Calculated properties

Within DFT-r2SCAN, Ca2SiO4 [P21/m] is found to have a formation energy relative to the convex hull of 35 meV/atom, an E_coh of 6.18 eV/atom and a mass per unit volume of 3.12 g cm⁻³. As measured, Ca2SiO4 (monoclinic (belite), P21/c) has a density of 3.28 g/cm³. Rb2MnI2Cl4 [I4/mmm] was studied in r²SCAN+U+rVV10, where its formation energy relative to the convex hull equals 132 meV/atom, its mass per unit volume equals 3.73 g cm⁻³ and its formation energy per atom including spin-orbit coupling equals -1.445 eV/atom.